Within GGA-PBEsol, the (001) surface of AuAg (space group Pmma) (15.0 Å film) is found to have a surface energy of 1.04 J/m2.
Within HSE06, the (1 0 0) surface of SrAuP (space group Immm, #71) (8.6 Å film) is found to have a calculated direct band gap of 0.822 eV.
Within GGA-PBEsol, the (101) surface of MgGa2Te4 (space group I-42m) (10.7 Å film) is found to have a surface energy of 0.35 J/m2.
The (1 1 0) surface of MgLa2Al (space group Fm-3m, #225) (5.4 Å film) was studied in r²SCAN, where its surface energy equals 0.88 J/m2.
Ba2AgO4 (space group I4/mmm, #139) was studied in MACE-MPA-0 (machine-learned potential), where its atomic volume equals 17.0 Å³/atom.
ordered Na2AlScTe1.5Se2.5 (space group Cm, #8) was studied in r²SCAN, where its CBM effective mass equals 0.37 m_0.
Ti5TaAl2C4 (space group P-3m1, #164) was studied in AM05, where its density of states N(E) averaged over approximately EF ± 0.4 eV equals 0.354 states/eV per atom.
BaGaBi (space group P3m1) was studied in GGA-PBEsol, where its atomic volume equals 32.5 Å³/atom.
The (10-10) surface of Ca3CuIn3Si2 (space group P-62m, #189) (6.2 Å film) was studied in r2SCAN+D3(BJ) (remark: doubtful: it includes the strain energy of another functional's geometry), where its surface energy equals 1.20 J/m2.
Within GGA-PBEsol, Cu3AgO4 (space group Pmmm, #47) is found to have a calculated band-gap energy of 0.00 eV.
A neutral Pt-on-Fe antisite (next to 5 Ni and 7 Pt) in Fe3Pt4PdNi4 (space group Pm, #6) (24-atom cell, from the pure elements) was studied in r²SCAN, where its E_f equals 0.90 eV.
A neutral Pd vacancy (6-fold site) in Ca3Pd7Ag2 (space group C2/m, #12) (36-atom cell) was studied in GGA-PBEsol (remark: doubtful: it relaxed to a cell whose proportions differ from the given one's by over 8%), where its density of states N(E) averaged over approximately EF ± 0.4 eV equals 0.436 states/eV per atom.